Simulation summary

| formula | system | method | remark | ionization potential change ΔI compared with the bare slab (bulk valence band top to vacuum level, both faces averaged) [eV] |
|---|---|---|---|---|
| Pca2_1 HfO<sub>2</sub> (011) slab in vacuum (6 cation layers) | polar axis c, with 3 H2O taken up on each face and 1 × (H⁺ taken off on the positive face and H⁺ added on the negative face) per 37 Å² cell | HSE06 on r2SCAN+rVV10 geometries | not checked against measurements; the bare film is only metastable; some molecules are loosely bound and turn easily; sensitive to the arrangement of H | -0.04 |
| m-Hf<sub>0.5</sub>Zr<sub>0.5</sub>O<sub>2</sub> (-111) slab in vacuum (P21/c, 5 cation layers) | Hf and Zr in alternate planes, with 4 × (O replaced by 2 F) on each face per 44 Å² cell | one-shot HSE06 on r2SCAN+rVV10 orbitals and geometries | not checked against measurements | 2.38 |
| Pca2_1 ZrO<sub>2</sub> (101) slab in vacuum (8 cation layers) | polar axis c, 1×2 cell, with 1 × (F⁻ added on the positive face and O replaced by F on the negative face) per 74 Å² cell | one-shot HSE06 on r2SCAN+rVV10 orbitals and geometries | not checked against measurements; the bare film is only metastable | 0.66 |